1. Cu4Ge2S2Te3Se (P1): rMS-RPBEl (remark: doubtful: it includes the strain energy of another functional's geometry) mixing energy relative to Cu$_2$GeSSe$_2$ and Cu$_2$GeSTe$_2$ in the Imm2 structure 6.931 meV/atom